First-principles data

Task: estimate the PBE0-D3(BJ) result for the gas-phase reaction ZrCl3(NEt2) → ZrCl2(NEt2) + Cl (remark: not checked against measurements).
Answer: bond dissociation energy at 298 K (as an enthalpy) 485.4 kJ/mol and entropy of reaction at 298 K and 1 bar 141 J/(mol K)

Task: estimate the r2SCAN result for an O atom (bonded to 1 In and 3 Zn at 1.96 to 2.18 Å) in amorphous phase of In-Ga-Zn-O with 4:2:3 cation stoichiometry (quenched sample no. 6, free of defects) (remark: such values missed their lab check; a learned potential made the glass).
Answer: NQCC C_Q for ¹⁷O 1.34 MHz and ηQ 0.73

Q: What does transition-state theory on rev-vdW-DF2//r²SCAN+rVV10 (no better than guessing on published processes) give for the initial uptake of SiH3(NSi2H6) with no inhibitor on hydrogen-terminated silicon (100) (2×1, one hydrogen per dimer atom) compared to amorphous SiO2 with 4.1 OH groups per square nanometer (precursor supplied at 10 Pa) (remark: this method missed its lab check on sticking probabilities; first steps on ideal surfaces, not a film's selectivity; one patch of a glass that a learned potential made; the slab has a lower form; this approach missed its lab check on selectivity)?
A: The decadic logarithm of the rate of uptake on H-terminated Si normalised to that on SiO2 (150 °C) is -15.1, the decadic logarithm of the rate of uptake on H-terminated Si normalised to that on SiO2 (250 °C) is -12.0 and the decadic logarithm of the rate of uptake on H-terminated Si normalised to that on SiO2 (350 °C) is -9.9.

Task: estimate the HSE06 on r²SCAN geometries result for an H atom (neighbours Zn at 1.57 Å (which has 3 O), In at 2.25 Å (6 O); nearest O at 2.48 and 2.67 Å) at an O vacancy holding one H (charge +1; as H on metal; the missing O was bonded to 1 In, 1 Ga and 2 Zn; nearest metals Ga at 2.0 Å, Zn at 2.2 Å, Zn at 2.4 Å, In at 3.0 Å and Ga at 3.1 Å) in amorphous-phase InGaZnO4 (remark: such values missed their lab check, which had only other elements; a learned potential made the glass).
Answer: ²H NMR quadrupolar coupling parameter C_Q 0.072 MHz and ηQ 0.10

Q: What does ωB97X-D3(BJ) give for gaseous Mo(OH)2Cl3?
A: The net dipole moment is 2.37 D.

Task: estimate the rev-vdW-DF2 result for PtCl(CO)2 adsorbed on Si-terminated PtSi(011) (axes b < a < c) (remark: this method missed its lab check; a bond is so stretched that an adsorbate may be little more than its pieces; some starts fell apart, so it may be short-lived).
Answer: formation energy relative to Pt(s), CH4(g), H2O(g), HCl(g) and H2(g) 2.89 eV

Task: estimate the scalar-relativistic ωB97M-V result for an isolated pair of neutral He and Sb atoms (lowest electronic state found, head-on collision, by centre-of-mass energy) (remark: not checked against measurements).
Answer: minimum approach distance at an energy of 1000 eV 0.2854 Å and minimum approach distance at an energy of 3000 eV 0.1624 Å

Task: estimate the DD-PBE0 on HSE06 geometries result for an oxygen interstitial in alpha-quartz SiO2 (charge -1, spin 1/2, about C1 symmetry, nucleus: Si with 5 O at 1.64 to 1.80 Å, 1.7 Å from the atom with the most spin).
Answer: site spin magnetisation (Voronoi-cell integration) -0.018 electrons

Q: What does r²SCAN+rVV10 give for HfO2 doped with 12.5% Mo (cation-site basis) in the polar orthorhombic Pca2_1 phase, with 6.25% cation vacancies (cation-site basis) as charge compensation (zero stress, one Hf26Mo4O64 special quasirandom structure (SQS))?
A: The one third of the trace of the static dielectric tensor at fixed strain is 25.5, the εaa(0) at fixed strain, a being the long axis is 21.3, the κ along b (static, fixed strain) is 26.9 and the low-frequency dielectric constant along [001], the polar axis, at constant strain is 28.2.

Task: estimate the HSE06 + one-dimensional multiphonon theory result for a vacancy of In in bixbyite In2O3 (Ia-3) (on the In site with 6 O neighbours at a mean 2.19 Å, net spin 2 μB at charge +1 and 1 μB at charge 0) (remark: the same atoms are lower as another defect; the carrier changes its orbital on the way; the host also self-traps holes; from an extrapolated curve; such values missed their lab check badly, and real capture can be far faster).
Answer: hole capture cross-section σp at 300 K via direct multiphonon emission, defect charge q = 0 before capture 3.4e-15 cm², hole capture cross-section σp at 150 K via direct multiphonon emission, defect charge q = 0 before capture 5.6e-15 cm², hole capture cross-section σp at 450 K via direct multiphonon emission, defect charge q = 0 before capture 2.4e-15 cm², direct multiphonon rate coefficient for hole capture at T = 300 K into the defect with initial charge q = 0 1.8e-08 cm³/s and activation energy of the hole capture cross section near 300 K for charge state 0 -0.02 eV

Task: estimate the HSE06 result for P21/c Hf0.5Zr0.5O2 co-doped with 3.12% Y on the cation sublattice and 1.56% H on the anion sublattice (zero stress, one Zr16Hf15YO63H special quasirandom structure (SQS)).
Answer: one third of the trace of the static dielectric tensor at fixed strain 17.9, smallest principal static relative permittivity, strain-clamped 15.2, intermediate principal component of the static permittivity tensor (clamped) 18.5 and ε_max^S (static, largest principal value) 20.1

Task: estimate the r²SCAN ΔSCF on HSE06 geometries result for an O atom (bonded to 2 Si at 1.59 to 1.67 Å with an angle of 144°; 1.6 Å from the defect's centre; 0.2 Å into the Si from the interface) at a Si dangling bond (backed by two Si and one O) (charge +1; 1.1 Å into the Si from the interface) in a stack of HfO2 on Si(001) (remark: atoms' shifts narrowly missed their lab check; one small model of the interface).
Answer: defect-induced shift in the O 1s binding energy of the same atom 0.55 eV

Q: What does r²SCAN+rVV10 give for adsorbed SiCl2 on the clean (001) surface of C54-TiSi2 (coverage 0.64 per nm², reacted: split into Si (on Si and Ti) and 2 × Cl (on Ti), 2 Si-Cl bonds opened) (remark: not checked against measurements; the thin slab distorts; the surface is metastable, as it has a lower form; other products may be lower)?
A: The reactive adsorption energy E_ads vs. gas-phase adsorbate (more negative = stronger binding) is -4.70 eV.

Q: What does r²SCAN+rVV10 give for the etch step (*Si)2(*SiH)GeH + HF(g) → (*Si)(*SiH)GeHF + *SiH (HF breaking the Ge-Si back bond) on Si0.5Ge0.5(100)-(2×1) surface, each dimer atom capped by one H (bonded neighbors of one Ge in the initial state: H (1.54 Å), Si (2.40 Å), Si (2.41 Å), Si (2.44 Å), lateral cell area 1.22 nm²) (remark: one random arrangement of the alloy)?
A: The change in zero-point energy from the adsorbed state to the transition state is -0.11 eV, the ZPE correction to the transition-state energy (vs. separated reactants) is -0.07 eV, the ZPE correction to E_ads before reaction is 0.04 eV and the ΔE_ZPE for the reaction, from isolated reactants to product is 0.01 eV.

Q: What does transition-state theory on optB88-vdW//r²SCAN+rVV10 give for the reaction Ru(CO)3(tmm·H)* + H2 → RuH(CO)3* + tmm·H2 on a-TiO2 (4.1 OH/nm²) after the reaction O-H* + Ru(tmm)(CO)3 → O-Ru(CO)3(tmm·H)* (at a gas pressure of 10 Pa, in a 1.46 nm² simulation cell) (remark: not checked against measurements; one patch of a glass that a learned potential made; with estimated vibrations)?
A: The log10 of the net rate per site in s⁻¹ at 150 °C, for this reaction in the absence of competing ones is -12.0, the log10 of the net rate per site in s⁻¹ at 250 °C, for this reaction in the absence of competing ones is -9.1, the log10 of the net rate per site in s⁻¹ at 350 °C, for this reaction in the absence of competing ones is -7.1 and the log10 of the net rate per site in s⁻¹ at 450 °C, for this reaction in the absence of competing ones is -5.7.

Task: estimate the ωB97X-D3(BJ) result for gaseous BBr2I.
Answer: net dipole moment 0.14 D

Task: estimate the transition-state theory on HSE06-D3(BJ)//r²SCAN+rVV10 result for the reaction MoCl5 → MoCl4* + Cl* at a full inhibitor layer of 1-octanethiol (bound by OctSH + OH* → C8H17S* + H2O; 4.5 per nm²) on amorphous Al2O3 with 7.2 OH per nm² (1.11 nm² cell, gas at 10 Pa) (remark: not checked against measurements; from a constrained structure, not a true saddle; its electronic state is in doubt; one patch of a glass that a learned potential made; the slab has a lower form; with estimated vibrations).
Answer: log10 of the first-order rate constant for reaction of the adsorbed species, in s⁻¹, at 400 °C -8.6

Q: What does r2SCAN give for HfO2 (P21/c, No. 14) (tensile loading ∥ [010], lateral and shear stresses relaxed, baddeleyite structure, a < b < c, monoclinic angle β = 100°)?
A: The stored elastic energy at 10.9% elongation is 116.6 meV per atom, the stored elastic energy at 11.2% elongation is 123.4 meV per atom and the stored elastic energy at 11.6% elongation is 129.2 meV per atom.

Q: What does r²SCAN+rVV10 give for Mo_5/Gr (most stable configuration found, no reaction with the surface) (remark: this method missed its lab check)?
A: The binding energy per atom relative to isolated adatoms (positive = bound) is 2.47 eV, the energy to remove one atom from the cluster as an isolated adatom is 3.54 eV, the formation energy per atom relative to the bulk metal is 3.23 eV, the mean adsorption energy per atom relative to free atoms (positive = exothermic) is 2.76 eV and the E_3 + E_2 − EN (adsorbed clusters, N the total number of atoms) is 4.57 eV.

Q: What does ωB97M-V//ωB97X-D3(BJ) give for the gas-phase dissociation BCl(OH)⁺ → B(OH)⁺ + Cl (remark: not checked against measurements)?
A: The 0 K dissociation energy is 5.83 eV.

Q: What does optB88-vdW on rev-vdW-DF2 geometries give for an ordered monolayer of the alkyne C14H26 (R-C≡CH → RCC* + ½ H2, R = dodecyl) on bare (0001)-oriented cobalt surface (5.44 molecules/nm², 2 per cell) (remark: not checked against measurements; noisy by about 0.05 eV)?
A: The bare-substrate work function is 5.24 eV.

Task: estimate the a collision-limit estimate on PBE0-D3(BJ) result for the gas-phase reaction ZrCl(OiPr)3 → Zr(OiPr)3 + Cl (remark: not checked against measurements).
Answer: log10 of an upper bound on the high-pressure rate constant in s⁻¹ at 200 °C -37.5, log10 of an upper bound on the high-pressure rate constant in s⁻¹ at 300 °C -27.8 and log10 of an upper bound on the high-pressure rate constant in s⁻¹ at 400 °C -21.0

Q: What does HSE06 ΔSCF on r²SCAN+rVV10 geometries give for an F atom (in F4S, which has no bond to the surface; bonded to S; accepting an H bond from O; one of 2 alike) of reacted SF6 (split into F4S (with no bond to the surface) and 2 × F (on Si)) on Si(100)-(2×1) with one OH and one H coadsorbed on each dimer in a non-alternating arrangement along the row (adsorbate coverage of 0.85 per nm²) (remark: its lab check passed, but had no case like this; other products may be lower)?
A: The F 1s core ionization energy (relative to the vacuum level of the surface with no adsorbate, calibrated using one experimental peak) is 689.82 eV.

Task: estimate the r2SCAN result for the Si adatom on Si/Ta-terminated CuAl2-type Ta2Si(101) (ideal cut, lowest-energy termination) (remark: not checked against measurements; this ideal face wouldn't be stable in equilibrium; the path runs obliquely to this direction).
Answer: hTST prefactor for jumps across [-1-11] 84 THz and modulus of the imaginary normal-mode frequency at the saddle-point configuration, across [-1-11] 2.4 THz

Q: What does optB88-vdW//rev-vdW-DF2 give for Mo(PF3)6(g) + 6 (CH3)2NNH2(g) → Mo(s) + 12 HCN(g) + 6 PH3(g) + 18 HF(g) (remark: this method missed its lab check, putting depositions too far uphill)?
A: The reaction energy (electronic) is 29.30 eV, the Gibbs free energy change at 200 °C for gaseous reactants and products each at 1 bar is 4.54 eV, the Gibbs free energy change at 300 °C for gaseous reactants and products each at 1 bar is 0.10 eV and the Gibbs free energy change at 400 °C for gaseous reactants and products each at 1 bar is -4.34 eV.

Task: estimate the LAK on r²SCAN geometries result for an O atom (bonded to 3 In and 1 Zn; 2.84 Å from the defect) at interstitial H (charge -1; as H on metal; nearest metals In at 1.9 Å, In at 2.3 Å, Zn at 2.6 Å, Zn at 2.9 Å and In at 3.2 Å) in amorphous In-Zn-O with In:Zn = 5:1 (remark: such values missed their lab check; a learned potential made the glass; usually not the lowest form at this charge).
Answer: NQCC C_Q for ¹⁷O -2.37 MHz

Q: What does r²SCAN + a Boltzmann size-effect model give for Al8Mo3 (C2/m, No. 12) (single-crystalline, (101) top surface, I ∥ [010], specularity parameter p = 0 at all surfaces) (remark: not checked against measurements; its bulk resistivity comes from a calculation that missed its lab check; it has a gap in HSE06, so may be no metal)?
A: The electrical resistivity at T = 295 K for a square cross-section interconnect line with 5 nm width is 2140 μΩ·cm, the electrical resistivity at T = 295 K for a square cross-section interconnect line with 10 nm width is 1350 μΩ·cm and the electrical resistivity at T = 295 K for a square cross-section interconnect line with 20 nm width is 902 μΩ·cm.

Q: What does LAK on r²SCAN geometries give for an O atom (bonded to 3 Ga; 2.17 Å from the defect) at an O vacancy holding one H (charge -1; as H on metal; the missing O was bonded to 3 Ga; nearest metals Ga at 1.5 Å, Ga at 1.7 Å, Ga at 2.1 Å, Ga at 3.2 Å and Ga at 3.4 Å) in amorphous Ga-Zn oxide (Ga:Zn = 5:1) (remark: such values missed their lab check; a learned potential made the glass; metals trap two of the electrons, and in HSE06 such forms are almost never as stable as charge +1)?
A: The NQCC C_Q for ¹⁷O is 3.37 MHz.

Task: estimate the optB88-vdW//PBE0-D3(BJ) result for the gas-phase reaction cymene → cyclo[C(C(CH3)2)CHCHC(CH3)CHCH] + H (cymene: p-cymene) (remark: not checked against measurements).
Answer: molar reaction enthalpy at 298 K 345.5 kJ/mol

Task: estimate the r²SCAN on r²SCAN+rVV10 geometries result for a bare (111) slab of bixbyite-phase Y2O3.
Answer: out-of-plane ε∞ in the middle of a thin slab 3.9

Task: estimate the ωB97M-V/SMD//B3LYP-D4 result for the second intermediate in the aqueous cleavage of the Si-N bond of Si(NHSiH3)(NH2)2-NHSiH3 (a cluster model of silicon nitride) by HF (3 further explicit waters, etchant at 1 mol/L, associative path; at this point: adduct).
Answer: Wiberg bond index (WBI) for the Si-N bond to the departing group 0.51, intrinsic atomic orbital (IAO) charge on the Si center 1.76 e, IAO charge q(N) of the leaving atom -0.96 e and Si–F Wiberg index for the newly created bond 0.46

Q: What does HSE06 give for gold replacing silicon in β-Si3N4 (charge +1, spin 1, about C1 symmetry, nucleus: N with 2 Si at 1.74 to 1.75 Å and 1 Au at 2.04 Å, 2.98 Å from the atom with the most spin)?
A: The ¹⁴N Fermi contact hyperfine constant is 5.42 MHz, the ¹⁴N anisotropic hyperfine constant b (A∥ = a + 2b) is 4.13 MHz, the ¹⁴N quadrupole coupling constant e²qQ/h is 4.89 MHz, the quadrupolar asymmetry parameter ηQ is 0.80, the site spin magnetisation (Voronoi-cell integration) is 0.143 electrons and the l = 0 projected spin population in the atom's PAW sphere is 0.006 electrons.